Calculated properties

DFT-HSE06 gives tetragonal AgCuZnGeSe$_4$ (I-4) a net moment of 0.0 μB per atom.
DFT-r2SCAN gives rhombohedral BaSnO$_3$ (R-3) a net moment of 0.0 μB per atom.
DFT-r2SCAN predicts that orthorhombic GaZr$_6$N$_4$ (Cmcm) has a net moment of 0.0 μB per atom.
DFT-r2SCAN gives FeIr2Ga2Al (P4/nmm) (remark: the magnetic order is undecided) a net moment of 0.4 μB per atom.